Computed values

| Crystal | System | Theory | Remark | Result |
|---|---|---|---|---|
| a-In-Zn-O (cation ratio In:Zn = 5:1) | In atom (bonded to 5 O; 3.36 Å from the defect) at interstitial H (charge -1; as H on metal; nearest metals In at 1.7 Å, In at 2.5 Å, In at 3.1 Å, In at 3.3 Å and In at 3.4 Å) | HSE06 on r2SCAN geometries | such values missed their lab check, which had only other elements; a learned potential made the glass; usually not the lowest form at this charge; includes a lasting rearrangement of the glass | ¹¹⁵In NQCC (C_Q) -179 MHz |
| amorphous In-Ga-Zn-O (In:Ga:Zn = 4:2:3) | In atom (bonded to 5 O; 3.79 Å from the defect) at an O vacancy holding one H (charge -1; as H on metal; the missing O was bonded to 2 In and 1 Ga; nearest metals In at 1.8 Å, In at 1.8 Å, Ga at 2.1 Å, In at 3.1 Å and Ga at 3.2 Å) | r2SCAN meta-GGA | such values missed their lab check, which had only other elements; a learned potential made the glass; it may ionize in a larger cell; metals trap two of the electrons, and in HSE06 such forms are almost never as stable as charge +1 | ¹¹⁵In NQCC (C_Q) -286 MHz; asymmetry parameter η of the electric field gradient tensor 0.38 |
| a-In-Zn-O (cation ratio In:Zn = 1:2) | In atom (bonded to 6 O; 2.62 Å from the defect) at two interstitial H from a split H2 (charge 0; as one H on metal and a hydroxyl; the metals nearest to either H are Zn at 1.6 Å, Zn at 2.4 Å, Zn at 2.4 Å, Zn at 2.5 Å and In at 2.6 Å) | r2SCAN meta-GGA | such values missed their lab check, which had only other elements; a learned potential made the glass; the sign means little, as η is near 1 | ¹¹⁵In NQCC (C_Q) 116 MHz; asymmetry parameter η of the electric field gradient tensor 0.95 |
| a-In-Zn-O (cation ratio In:Zn = 2:1) | In atom (neighbours O at 2.01, 2.07, 2.12, 2.17 and 2.40 Å; nearest metal In at 2.93 Å; 2.29 Å from the defect) at an O vacancy (charge +2; the missing O was bonded to 3 In; nearest metals In at 2.3 Å, In at 2.3 Å, In at 2.4 Å, Zn at 3.1 Å and In at 3.6 Å) | r2SCAN meta-GGA | such values missed their lab check, which had only other elements; a learned potential made the glass | ¹¹⁵In NQCC (C_Q) -339 MHz; asymmetry parameter η of the electric field gradient tensor 0.09 |
| amorphous In2O3 (a-In2O3) | In atom (bonded to 6 O at 2.05 to 2.38 Å), non-defective cell, melt-quench realization 6 | HSE06 on r2SCAN geometries | such values missed their lab check, which had only other elements; a learned potential made the glass | ¹¹⁵In NQCC (C_Q) -266 MHz |
| amorphous In-Ga-Zn oxide (In:Ga:Zn = 3:2:1) | In atom (bonded to 6 O; to 7 O without the defect; 2.64 Å from the defect) at an O vacancy (charge 0; the missing O was bonded to 3 In and 1 Ga; nearest metals Ga at 1.6 Å, In at 2.0 Å, In at 2.6 Å, In at 2.6 Å and In at 3.6 Å) | HSE06 on r2SCAN geometries | such values missed their lab check, which had only other elements; a learned potential made the glass | ¹¹⁵In NQCC (C_Q) -285 MHz |
| amorphous In-Ga-Zn-O (In:Ga:Zn = 4:1:1) | In atom (bonded to 5 O; to 6 O without the defect; 2.46 Å from the defect) at an O vacancy (charge 0; the missing O was bonded to 2 In and 1 Ga; nearest metals Ga at 1.6 Å, In at 1.8 Å, In at 2.5 Å, In at 3.3 Å and In at 3.5 Å) | r2SCAN meta-GGA | such values missed their lab check, which had only other elements; a learned potential made the glass | ¹¹⁵In NQCC (C_Q) 316 MHz; asymmetry parameter η of the electric field gradient tensor 0.12 |
| amorphous In-Ga-Zn-O (In:Ga:Zn = 10:1:1) | In atom (bonded to 5 O at 2.06 to 2.17 Å), non-defective cell, melt-quench realization 7 | HSE06 on r2SCAN geometries | such values missed their lab check, which had only other elements; a learned potential made the glass | ¹¹⁵In NQCC (C_Q) 317 MHz |
| amorphous In-Ga-Zn-O (In:Ga:Zn = 1:2:1) | In atom (bonded to 5 O; 3.31 Å from the defect) at interstitial H (charge +1; as a hydroxyl; nearest metals Ga at 2.4 Å, Ga at 2.8 Å, Ga at 2.8 Å, Zn at 2.8 Å and Ga at 2.9 Å) | LAK on r2SCAN geometries | such values missed their lab check, which had only other elements; a learned potential made the glass; includes a lasting rearrangement of the glass | ¹¹⁵In NQCC (C_Q) -106 MHz |
| amorphous In-Ga-Zn-O (In:Ga:Zn = 3:1:1) | In atom (bonded to 5 O; 2.71 Å from the defect) at interstitial H (charge +1; as a hydroxyl; nearest metals In at 2.3 Å, In at 2.6 Å, In at 2.7 Å, In at 2.9 Å and In at 3.3 Å) | LAK on r2SCAN geometries | such values missed their lab check, which had only other elements; a learned potential made the glass; includes a lasting rearrangement of the glass | ¹¹⁵In NQCC (C_Q) -226 MHz |
| amorphous InGaZnO4 | In atom (bonded to 5 O and 1 H; to 6 O without the defect; 2.08 Å from the defect) at an O vacancy with one H 3.5 Å away (charge -1; as H on metal; the missing O was bonded to 3 In and 1 Zn; the metals nearest to the vacant site are Zn at 1.5 Å, Zn at 1.7 Å, Zn at 1.8 Å, Zn at 2.4 Å and Zn at 3.2 Å) | LAK on r2SCAN geometries | such values missed their lab check, which had only other elements; a learned potential made the glass; metals trap two of the electrons, and in HSE06 such forms are almost never as stable as charge +1; includes a lasting rearrangement of the glass | ¹¹⁵In NQCC (C_Q) 142 MHz |
| amorphous In-Ga-Zn-O (In:Ga:Zn = 5:1:6) | In atom (bonded to 5 O; to 6 O without the defect; 3.06 Å from the defect) at interstitial H (charge -1; as H on metal; nearest metals In at 1.9 Å, In at 2.1 Å, Zn at 2.7 Å, Zn at 2.9 Å and In at 3.1 Å) | HSE06 on r2SCAN geometries | such values missed their lab check, which had only other elements; a learned potential made the glass; usually not the lowest form at this charge | ¹¹⁵In NQCC (C_Q) 224 MHz |
| a-In-Ga-O (cation ratio In:Ga = 1:5) | In atom (bonded to 5 O; 3.82 Å from the defect) at interstitial H (charge -1; as H on metal; nearest metals In at 1.8 Å, In at 2.0 Å, Ga at 2.8 Å, Ga at 2.8 Å and In at 3.2 Å) | LAK on r2SCAN geometries | such values missed their lab check, which had only other elements; a learned potential made the glass; usually not the lowest form at this charge; includes a lasting rearrangement of the glass | ¹¹⁵In NQCC (C_Q) 78 MHz |
| amorphous In-Ga-Zn-O (In:Ga:Zn = 2:3:1) | In atom (bonded to 6 O; 3.91 Å from the defect) at interstitial H (charge -1; as a hydroxyl; nearest metals Zn at 2.2 Å, In at 2.4 Å, In at 2.6 Å, In at 2.8 Å and Ga at 3.3 Å) | r2SCAN meta-GGA | such values missed their lab check, which had only other elements; a learned potential made the glass; metals trap two of the electrons, and in HSE06 such forms are almost never as stable as charge +1 | ¹¹⁵In NQCC (C_Q) -156 MHz; asymmetry parameter η of the electric field gradient tensor 0.21 |
| a-In-Zn-O (cation ratio In:Zn = 1:3) | In atom (bonded to 5 O; 2.20 Å from the defect) at an O vacancy (charge +2; the missing O was bonded to 1 In and 2 Zn; nearest metals Zn at 2.2 Å, In at 2.2 Å, Zn at 2.2 Å, Zn at 2.5 Å and Zn at 2.8 Å) | HSE06 on r2SCAN geometries | such values missed their lab check, which had only other elements; a learned potential made the glass | ¹¹⁵In NQCC (C_Q) -234 MHz |
| amorphous In-Ga oxide (In:Ga = 2:1) | In atom (bonded to 6 O; 2.90 Å from the defect) at an O vacancy with one H 4.3 Å away (charge -1; as H on metal; the missing O was bonded to 2 In and 1 Ga; the metals nearest to the vacant site are In at 1.8 Å, In at 2.0 Å, In at 2.2 Å, In at 2.3 Å and In at 3.8 Å) | r2SCAN meta-GGA | such values missed their lab check, which had only other elements; a learned potential made the glass; it may ionize in a larger cell; metals trap two of the electrons, and in HSE06 such forms are almost never as stable as charge +1 | ¹¹⁵In NQCC (C_Q) -279 MHz; asymmetry parameter η of the electric field gradient tensor 0.34 |
| a-In-Ga-O (cation ratio In:Ga = 1:2) | In atom (bonded to 5 O; 2.58 Å from the defect) at interstitial H (charge +1; as a hydroxyl; nearest metals Ga at 2.5 Å, In at 2.6 Å, Ga at 2.6 Å, In at 2.7 Å and In at 2.9 Å) | r2SCAN meta-GGA | such values missed their lab check, which had only other elements; a learned potential made the glass | ¹¹⁵In NQCC (C_Q) 218 MHz; asymmetry parameter η of the electric field gradient tensor 0.76 |
| amorphous In-Ga-Zn-O (In:Ga:Zn = 5:1:3) | In atom (bonded to 5 O; 3.66 Å from the defect) at an O vacancy holding two H (charge +2; as one H on metal and a hydroxyl; the missing O was bonded to 2 In and 2 Zn; nearest metals In at 1.9 Å, Zn at 2.1 Å, Zn at 2.2 Å, In at 2.6 Å and Zn at 3.7 Å) | r2SCAN meta-GGA | such values missed their lab check, which had only other elements; a learned potential made the glass | ¹¹⁵In NQCC (C_Q) -144 MHz; asymmetry parameter η of the electric field gradient tensor 0.75 |
| amorphous In-Ga-Zn-O (In:Ga:Zn = 1:1:4) | In atom (bonded to 5 O; 3.83 Å from the defect) at an O vacancy with one H 3.6 Å away (charge -1; as H on metal; the missing O was bonded to 2 In and 2 Zn; the metals nearest to the vacant site are In at 1.8 Å, In at 2.1 Å, Zn at 2.3 Å, Zn at 2.4 Å and In at 3.5 Å) | r2SCAN meta-GGA | such values missed their lab check, which had only other elements; a learned potential made the glass; it may ionize in a larger cell; metals trap two of the electrons, and in HSE06 such forms are almost never as stable as charge +1 | ¹¹⁵In NQCC (C_Q) -200 MHz; asymmetry parameter η of the electric field gradient tensor 0.27 |
| a-In-Ga-O (cation ratio In:Ga = 1:1) | In atom (bonded to 5 O; 3.66 Å from the defect) at interstitial H (charge -1; as a hydroxyl; nearest metals Ga at 2.3 Å, In at 2.6 Å, In at 2.7 Å, Ga at 2.7 Å and Ga at 2.7 Å) | r2SCAN meta-GGA | such values missed their lab check, which had only other elements; a learned potential made the glass; metals trap two of the electrons, and in HSE06 such forms are almost never as stable as charge +1; includes a lasting rearrangement of the glass; the sign means little, as η is near 1 | ¹¹⁵In NQCC (C_Q) -219 MHz; asymmetry parameter η of the electric field gradient tensor 0.91 |
| a-In-Ga-O (cation ratio In:Ga = 3:1) | In atom (bonded to 6 O; 3.70 Å from the defect) at an O vacancy holding one H (charge +1; as H on metal; the missing O was bonded to 3 In and 1 Ga; nearest metals In at 2.1 Å, Ga at 2.2 Å, In at 2.2 Å, In at 2.5 Å and In at 3.4 Å) | HSE06 on r2SCAN geometries | such values missed their lab check, which had only other elements; a learned potential made the glass | ¹¹⁵In NQCC (C_Q) 172 MHz |
| a-In-Zn-O (cation ratio In:Zn = 1:1) | In atom (bonded to 5 O; 3.93 Å from the defect) at interstitial H (charge -1; as H on metal; nearest metals In at 1.8 Å, Zn at 2.6 Å, In at 3.1 Å, Zn at 3.1 Å and Zn at 3.1 Å) | HSE06 on r2SCAN geometries | such values missed their lab check, which had only other elements; a learned potential made the glass; usually not the lowest form at this charge | ¹¹⁵In NQCC (C_Q) -171 MHz |
| a-In-Zn-O (cation ratio In:Zn = 1:5) | In atom (with a share of the trapped electrons; neighbours O at 2.13, 2.14 and 2.15 Å; nearest metal Zn at 2.50 Å; 3.14 Å from the defect) at interstitial H (charge -1; as a hydroxyl; nearest metals Zn at 2.5 Å, Zn at 2.6 Å, Zn at 2.6 Å, Zn at 2.7 Å and In at 2.7 Å) | HSE06 on r2SCAN geometries | such values missed their lab check, which had only other elements; a learned potential made the glass; it may ionize in a larger cell; metals trap two of the electrons, and in HSE06 such forms are almost never as stable as charge +1; includes a lasting rearrangement of the glass | ¹¹⁵In NQCC (C_Q) 358 MHz; asymmetry parameter η of the electric field gradient tensor 0.59 |
| amorphous In-Ga-Zn-O (In:Ga:Zn = 2:1:3) | In atom (bonded to 5 O; to 4 O without the defect; 3.63 Å from the defect) at interstitial H (charge -1; as H on metal; nearest metals Zn at 1.7 Å, Zn at 1.7 Å, Zn at 2.5 Å, Zn at 2.7 Å and In at 3.0 Å) | HSE06 on r2SCAN geometries | such values missed their lab check, which had only other elements; a learned potential made the glass; usually not the lowest form at this charge; includes a lasting rearrangement of the glass | ¹¹⁵In NQCC (C_Q) -273 MHz |